DFT-r2SCAN predicts that the (1 3 0) face of orthorhombic Zr4BeN2 (space group Cmcm) has a WF of 3.56 eV.

DFT-PBEsol predicts that the (0 0 1) face of tetragonal ScMo (space group P4/nmm) has a WF of 3.00 eV.

DFT-r2SCAN predicts that the (1 3 0) face of orthorhombic La3Pt2Si3 (space group Cmcm) has a WF of 3.25 eV.

DFT (LDA) gives the (1 0 0) face of B2 OsSi a WF of 4.70 eV.

DFT-PBEsol gives the (1 1 1) face of L12 Pd3Sn (space group Pm-3m) a WF of 4.78 eV.

DFT-r2SCAN predicts that the (2 0 -1) face of monoclinic Ti2FeSi2 (space group C2/m) has a WF of 3.92 eV.

DFT-r2SCAN gives the (2 1 -1) face of monoclinic Fe5Sn (space group C2/m) a WF of 3.89 eV.

DFT-r2SCAN predicts that the (0001) face of trigonal MnCo3Ge2 (space group P-3m1) has a WF of 4.34 eV.